Simulation summary

Calculations on Ca_Ga in wurtzite GaN in No. 186 (charge +1, spin 1, about Cs symmetry, nucleus: Ga with 4 N at 1.93 to 1.95 Å, 4.68 Å from the atom with the most spin, mean of 2 alike) with DD-PBE0 on HSE06 geometries (remark: the sign means little, as η is near 1) yield a quadrupole coupling eQVzz/h of ⁶⁹Ga of 5.12 MHz.
Calculations on K on Ga's site in beta-Ga2O3 in C2/m (charge +2, spin 2, on the Ga site with 4 O at a mean 1.84 Å, about C1 symmetry, nucleus: Ga with 6 O at 1.87 to 2.10 Å, 5.26 Å from the atom with the most spin) with PBEsol on HSE06 geometries (remark: a lower, rearranged state exists; the ground state is unsure) yield a quadrupole coupling eQVzz/h of ⁶⁹Ga of -21.5 MHz and a net spin on the atom (in its Voronoi cell) of -0.004 electrons.